* Ca2Au2GaAl3 (space group Cm, monoclinic): r²SCAN (remark: metallic, and in good metals electrons carry most of the heat) bulk over shear modulus 1.60, longitudinal sound speed 4.60 km/s, transverse sound speed 2.68 km/s, mean sound speed 2.98 km/s, Debye temperature 327 K, minimum lattice thermal conductivity 0.76 W/(m K)
* Nd3SbO7 (space group Cmcm): r²SCAN bulk over shear modulus 1.79, longitudinal sound speed 5.94 km/s, transverse sound speed 3.37 km/s, mean sound speed 3.74 km/s, Debye temperature 458 K, minimum lattice thermal conductivity 1.2 W/(m K)
* AgHgI2 (space group P-1, triclinic): r²SCAN+rVV10 bulk over shear modulus 2.92, longitudinal sound speed 1.90 km/s, transverse sound speed 0.92 km/s, mean sound speed 1.04 km/s, Debye temperature 95 K, minimum lattice thermal conductivity 0.20 W/(m K)
* Pd4Pt2Ag (space group R-3m, rhombohedral): r²SCAN (remark: metallic, and in good metals electrons carry most of the heat) bulk over shear modulus 3.36, longitudinal sound speed 4.31 km/s, transverse sound speed 1.99 km/s, mean sound speed 2.24 km/s, Debye temperature 269 K, minimum lattice thermal conductivity 0.75 W/(m K)
* Gd5O4(SeO3)2Br3 (space group C2/m, monoclinic): r²SCAN bulk over shear modulus 1.97, longitudinal sound speed 3.86 km/s, transverse sound speed 2.13 km/s, mean sound speed 2.37 km/s, Debye temperature 273 K, minimum lattice thermal conductivity 0.67 W/(m K)
* Pr2Tl (space group Pmmn, orthorhombic): r²SCAN (remark: metallic, and in good metals electrons carry most of the heat) bulk over shear modulus 2.40, longitudinal sound speed 2.98 km/s, transverse sound speed 1.54 km/s, mean sound speed 1.73 km/s, Debye temperature 162 K, minimum lattice thermal conductivity 0.34 W/(m K)
* Sc3NiZn (space group Cmcm, orthorhombic): r²SCAN (remark: metallic, and in good metals electrons carry most of the heat) bulk over shear modulus 2.00, longitudinal sound speed 5.44 km/s, transverse sound speed 2.98 km/s, mean sound speed 3.32 km/s, Debye temperature 373 K, minimum lattice thermal conductivity 0.90 W/(m K)
* Mn2Rh6B (space group Fm-3m, cubic): r²SCAN (remark: metallic, and in good metals electrons carry most of the heat) bulk over shear modulus 2.28, longitudinal sound speed 5.78 km/s, transverse sound speed 3.04 km/s, mean sound speed 3.40 km/s, Debye temperature 427 K, minimum lattice thermal conductivity 1.2 W/(m K)
* Nb2V4W3 (space group P-3m1, trigonal): r²SCAN (remark: metallic, and in good metals electrons carry most of the heat) bulk over shear modulus 5.64, longitudinal sound speed 4.94 km/s, transverse sound speed 1.87 km/s, mean sound speed 2.12 km/s, Debye temperature 256 K, minimum lattice thermal conductivity 0.79 W/(m K)
* Ca2HfS4 (space group Cmmm, orthorhombic): r²SCAN bulk over shear modulus 1.45, longitudinal sound speed 5.03 km/s, transverse sound speed 3.02 km/s, mean sound speed 3.34 km/s, Debye temperature 340 K, minimum lattice thermal conductivity 0.72 W/(m K)
* SmAgSi (space group P-62m, hexagonal): r²SCAN (remark: metallic, and in good metals electrons carry most of the heat) bulk over shear modulus 1.70, longitudinal sound speed 4.58 km/s, transverse sound speed 2.63 km/s, mean sound speed 2.92 km/s, Debye temperature 316 K, minimum lattice thermal conductivity 0.72 W/(m K)
* LuNi4Au (space group F-43m, cubic): r²SCAN (remark: metallic, and in good metals electrons carry most of the heat) bulk over shear modulus 2.16, longitudinal sound speed 4.70 km/s, transverse sound speed 2.51 km/s, mean sound speed 2.81 km/s, Debye temperature 352 K, minimum lattice thermal conductivity 0.96 W/(m K)
* C6H12N2O5S (space group P-1): r²SCAN+rVV10 bulk over shear modulus 2.58, longitudinal sound speed 4.35 km/s, transverse sound speed 2.20 km/s, mean sound speed 2.46 km/s, Debye temperature 363 K, minimum lattice thermal conductivity 1.2 W/(m K)
* Sc3Mn2Si3 (space group Cmcm, orthorhombic): r²SCAN (remark: metallic, and in good metals electrons carry most of the heat) bulk over shear modulus 1.32, longitudinal sound speed 7.02 km/s, transverse sound speed 4.31 km/s, mean sound speed 4.76 km/s, Debye temperature 551 K, minimum lattice thermal conductivity 1.3 W/(m K)
* Sr2YMnS5 (space group Cmc2_1, orthorhombic): r²SCAN bulk over shear modulus 2.11, longitudinal sound speed 4.61 km/s, transverse sound speed 2.49 km/s, mean sound speed 2.78 km/s, Debye temperature 287 K, minimum lattice thermal conductivity 0.64 W/(m K)
* Y2FeZnC (space group P4/mmm, tetragonal): r²SCAN (remark: metallic, and in good metals electrons carry most of the heat) bulk over shear modulus 1.64, longitudinal sound speed 5.53 km/s, transverse sound speed 3.21 km/s, mean sound speed 3.56 km/s, Debye temperature 402 K, minimum lattice thermal conductivity 0.95 W/(m K)